Calculated properties

amorphous In-Ga-Zn-O (In:Ga:Zn = 10:1:1), In atom (bonded to 6 O; to 5 O without the defect; 3.76 Å from the defect) at interstitial H (charge -1; as a hydroxyl; nearest metals In at 2.6 Å, In at 2.6 Å, In at 2.8 Å, In at 2.9 Å and In at 3.0 Å) | r2SCAN (remark: such values missed their lab check, which had only other elements; a learned potential made the glass; it may ionize in a larger cell; metals trap two of the electrons, and in HSE06 such forms are almost never as stable as charge +1; includes a lasting rearrangement of the glass) | quadrupole coupling C_Q of ¹¹⁵In 109 MHz | field-gradient asymmetry η 0.71
amorphous InGaZnO4 of low density (5.24 g/cm³), In atom (bonded to 6 O at 2.08 to 2.54 Å), defect-free, quenched sample 5 | r2SCAN (remark: such values missed their lab check, which had only other elements; a learned potential made the glass) | quadrupole coupling C_Q of ¹¹⁵In 159 MHz | field-gradient asymmetry η 0.72